Computed values

| Formula | Space group | System | Method | Remark | Result |
|---|---|---|---|---|---|
| alpha-quartz SiO₂ | - | Ge-Na pair (Ge_{Si}–Naᵢ), net spin 0 μB at charge +1 and 1 μB at charge 0, in a metastable form at charge 0 | HISS + one-dimensional multiphonon theory with HSE06 coupling | one charge is never the lowest (negative U); the carrier changes its orbital on the way; from an extrapolated curve; near or past the s-wave limit, so it only shows fast capture; such values missed their lab check badly, and real capture can be far faster | direct nonradiative multiphonon electron capture cross section at T = 300 K, initial charge state +1 4.4e-13 cm² |
| zinc-blende GaAs | F-43m | Be on Ga's site next to a vacancy of Ga, net spin 2 μB at charge -2 and 1 μB at charge -3 | r²SCAN + one-dimensional multiphonon theory with HSE06 coupling | the pair isn't bound at some charges; from an extrapolated curve; other routes probably dominate; such values missed their lab check badly, and real capture can be far faster | σp(T = 300 K) for direct multiphonon capture of a hole at a defect of charge -3 8.1e-21 cm² |
| alpha-Al₂O₃ | R-3c, no. 167 | Hf-H pair (Hf_{Al}–Hᵢ), net spin 0 μB at charge +2 and 1 μB at charge +1, in a metastable form at charge +1 | DD-r²SCAN + one-dimensional multiphonon theory with HSE06 coupling | one charge is never the lowest (negative U); the pair isn't bound at some charges; from an extrapolated curve; such values missed their lab check badly, and real capture can be far faster | direct nonradiative multiphonon electron capture cross section at T = 300 K, initial charge state +2 2.8e-16 cm² |
| ordered Hf₀.₅Zr₀.₅O₂ | Pc, no. 7 | Y-vacancy pair (YZr–VO), on the O site with 1 Hf + 2 Zr neighbours at a mean 2.11 Å, net spin 0 μB at charge +1 and 1 μB at charge 0 | HISS + one-dimensional multiphonon theory with HSE06 coupling | other routes probably dominate; such values missed their lab check badly, and real capture can be far faster | direct nonradiative multiphonon electron capture cross section at T = 300 K, initial charge state +1 2.6e-15 cm² |
| wurtzite GaN | - | Ca-vacancy pair (CaGa–VGa), net spin 0 μB at charge 0 and 1 μB at charge -1 | r²SCAN + one-dimensional multiphonon theory with HSE06 coupling | a lower electronic state was found; other routes probably dominate; such values missed their lab check badly, and real capture can be far faster | σp(T = 300 K) for direct multiphonon capture of a hole at a defect of charge -1 1.5e-15 cm² |
| monoclinic ZrO2 | P21/c | Bi on Zr's site, net spin 0 μB at charge +1 and 1 μB at charge 0 | HSE06 + one-dimensional multiphonon theory | one charge is never the lowest (negative U); the host also self-traps holes; other routes probably dominate; depends on where the coupling is taken; such values missed their lab check badly, and real capture can be far faster | σp(T = 300 K) for direct multiphonon capture of a hole at a defect of charge 0 6.7e-20 cm²; σp(T = 150 K) for direct multiphonon capture of a hole at a defect of charge 0 4.6e-20 cm²; σp(T = 450 K) for direct multiphonon capture of a hole at a defect of charge 0 1.4e-19 cm²; hole capture coefficient Cp at 300 K by direct multiphonon capture, initial charge state 0 4.3e-13 cm³/s; apparent activation energy Eσ for hole capture at charge 0, from the cross-section near 300 K 0.04 eV |
| w-AlN | - | Sc-vacancy pair (ScAl–VAl), net spin 2 μB at charge -1 and 1 μB at charge -2 | r²SCAN + one-dimensional multiphonon theory with HSE06 coupling | from an extrapolated curve; other routes probably dominate; such values missed their lab check badly, and real capture can be far faster | σp(T = 300 K) for direct multiphonon capture of a hole at a defect of charge -2 3.1e-20 cm² |
| beta-Si₃N₄ | - | Al-vacancy pair (AlSi–VN), on the N site with 3 Si neighbours at a mean 1.73 Å, net spin 1 μB at charge +1 and 0 μB at charge 0 | DD-r²SCAN + one-dimensional multiphonon theory with HSE06 coupling | one charge is never the lowest (negative U); from an extrapolated curve; such values missed their lab check badly, and real capture can be far faster | σp(T = 300 K) for direct multiphonon capture of a hole at a defect of charge 0 4.8e-16 cm² |
| diamond cubic Si | Fd-3m | Ge on Si's site next to Zn on Si's site, net spin 1 μB at charge -1 and 0 μB at charge -2 | r²SCAN + one-dimensional multiphonon theory with HSE06 coupling | such values missed their lab check badly, and real capture can be far faster | direct nonradiative multiphonon electron capture cross section at T = 300 K, initial charge state -1 2.1e-18 cm² |
| 4H-SiC | - | P-vacancy pair (PSi–VC), on the quasi-cubic site of C and the quasi-cubic site of Si, net spin 1 μB at charge +2 and 0 μB at charge +1, in a metastable form at charge +1 | HISS + one-dimensional multiphonon theory with HSE06 coupling | other routes probably dominate; such values missed their lab check badly, and real capture can be far faster | σp(T = 300 K) for direct multiphonon capture of a hole at a defect of charge +1 5.4e-24 cm² |
| C | Fd-3m | vacancy of C next to interstitial H, net spin 2 μB at charge -1 and 1 μB at charge -2 | HISS + one-dimensional multiphonon theory with HSE06 coupling | from an extrapolated curve; other routes probably dominate; such values missed their lab check badly, and real capture can be far faster | direct nonradiative multiphonon electron capture cross section at T = 300 K, initial charge state -1 2e-24 cm² |
| A-type La₂O₃ | - | C replacing La (CLa), net spin 3 μB at charge +4 and 2 μB at charge +3, in a metastable form at charge +3 | HSE06 + one-dimensional multiphonon theory | it has rearranged away from the named sites; the same atoms are lower as another defect; the spin is unsure; the host also self-traps holes; the repulsion is overstated; such values missed their lab check badly, and real capture can be far faster | σp(T = 300 K) for direct multiphonon capture of a hole at a defect of charge +3 1.5e-21 cm²; σp(T = 150 K) for direct multiphonon capture of a hole at a defect of charge +3 8.4e-24 cm²; σp(T = 450 K) for direct multiphonon capture of a hole at a defect of charge +3 1.7e-20 cm²; hole capture coefficient Cp at 300 K by direct multiphonon capture, initial charge state +3 1.2e-14 cm³/s; apparent activation energy Eσ for hole capture at charge +3, from the cross-section near 300 K 0.17 eV |
| monoclinic HfO₂ | - | Ca-F pair (Ca_{Hf}–Fᵢ), net spin 1 μB at charge -2 and 0 μB at charge -3, in a metastable form at charge -2 | DD-r²SCAN + one-dimensional multiphonon theory with HSE06 coupling | one charge is never the lowest (negative U); the host also self-traps holes; from an extrapolated curve; near or past the s-wave limit, so it only shows fast capture; such values missed their lab check badly, and real capture can be far faster | σp(T = 300 K) for direct multiphonon capture of a hole at a defect of charge -3 1.3e-14 cm² |
| BN | F-43m | Mn on B's site, net spin 1 μB at charge +1 and 2 μB at charge 0, in a metastable form at charge 0 | r²SCAN + one-dimensional multiphonon theory with HSE06 coupling | a lower electronic state was found; from an extrapolated curve; other routes probably dominate; such values missed their lab check badly, and real capture can be far faster | direct nonradiative multiphonon electron capture cross section at T = 300 K, initial charge state +1 4.5e-24 cm² |
| wurtzite ZnO | P63mc | Ga on Zn's site next to a vacancy of Zn, net spin 1 μB at charge 0 and 0 μB at charge -1 | r²SCAN + one-dimensional multiphonon theory with HSE06 coupling | such values missed their lab check badly, and real capture can be far faster | direct nonradiative multiphonon electron capture cross section at T = 300 K, initial charge state 0 2.5e-20 cm² |
| rutile TiO₂ | - | Au replacing Ti (AuTi), net spin 1 μB at charge 0 and 0 μB at charge -1, in a metastable form at charge 0 and -1 | r²SCAN + one-dimensional multiphonon theory with HSE06 coupling | one charge is never the lowest (negative U); depends on the cell's size; the host also self-traps holes; a lower state was found; from an extrapolated curve; other routes probably dominate; depends on where the coupling is taken; such values missed their lab check badly, and real capture can be far faster | σp(T = 300 K) for direct multiphonon capture of a hole at a defect of charge -1 2.2e-18 cm² |
| beta-Ga₂O₃ | C2/m, no. 12 | Li-vacancy pair (LiGa–VO), on the O site with 3 Ga neighbours at a mean 1.91 Å and the Ga site with 6 O neighbours at a mean 2.00 Å, net spin 1 μB at charge -1 and 0 μB at charge -2, in a metastable form at charge -2 | DD-r²SCAN + one-dimensional multiphonon theory with HSE06 coupling | one charge is never the lowest (negative U); one vibration describes it poorly; such values missed their lab check badly, and real capture can be far faster | direct nonradiative multiphonon electron capture cross section at T = 300 K, initial charge state -1 9.6e-15 cm² |
| cubic Y2O3 | Ia-3 | N on O's site, net spin 1 μB at charge +4 and 2 μB at charge +3, in a metastable form at charge +3 | HISS + one-dimensional multiphonon theory with HSE06 coupling | it has rearranged away from the named sites; one charge is never the lowest (negative U); a lower electronic state was found; from an extrapolated curve; other routes probably dominate; such values missed their lab check badly, and real capture can be far faster | direct nonradiative multiphonon electron capture cross section at T = 300 K, initial charge state +4 2.9e-20 cm² |
| sinoite (Si₂N₂O) | - | vanadium replacing Si, net spin 1 μB at charge 0 and 2 μB at charge -1 | HISS + one-dimensional multiphonon theory with HSE06 coupling | other routes probably dominate; such values missed their lab check badly, and real capture can be far faster | σp(T = 300 K) for direct multiphonon capture of a hole at a defect of charge -1 1.7e-22 cm² |
| InGaZnO₄ | P2/m, no. 10 | Li-N pair (LiZn–NO), with its cations ordered, on the O site with 2 Ga + 2 Zn neighbours at a mean 2.03 Å, net spin 2 μB at charge +2 and 1 μB at charge +1, in a metastable form at charge +1 | HISS + one-dimensional multiphonon theory with HSE06 coupling | one charge is never the lowest (negative U); one vibration describes it poorly; other routes probably dominate; such values missed their lab check badly, and real capture can be far faster | σp(T = 300 K) for direct multiphonon capture of a hole at a defect of charge +1 5.5e-19 cm² |
| cubic GaP | - | Pd replacing Ga (PdGa), net spin 1 μB at charge -2 and 0 μB at charge -3 | HISS + one-dimensional multiphonon theory with HSE06 coupling | such values missed their lab check badly, and real capture can be far faster | direct nonradiative multiphonon electron capture cross section at T = 300 K, initial charge state -2 1.6e-18 cm² |